Simulation summary

* HfTi3Si4 (hafnium titanium silicide) (Pm), uniaxial strain ∥ [100]: -1.5%: GGA-PBEsol distance from Hf to its farthest first-shell neighbor 2.816 angstrom, mean transverse normal strain 0.352 %
* HfTiN (hafnium titanium nitride) (Pmn21): GGA-PBEsol distance from Hf to its farthest first-shell neighbor 2.207 angstrom
* HfTi7Si7Ge (Pm), at 3 GPa: r2SCAN meta-GGA distance from Hf to its farthest first-shell neighbor 2.822 angstrom, ΔV/V0 -1.879 %
* HfZr2TiSi4 (hafnium zirconium titanium silicide) (Pmm2), under an applied pressure of 3 GPa: r2SCAN meta-GGA distance from Hf to its farthest first-shell neighbor 3.092 angstrom, ΔV/V0 -2.462 %
* HfWO4 (Pc), +1.6% biaxial strain in the (010) plane: GGA-PBE distance from Hf to its farthest first-shell neighbor 2.209 angstrom, strain perpendicular to the (010) plane -1.451 %
* HfZr2Ti2N5 (hafnium zirconium titanium nitride) (Immm), (001) biaxial strain, ε = -1%: GGA-PBEsol distance from Hf to its farthest first-shell neighbor 2.190 angstrom, strain perpendicular to the (001) plane 0.671 %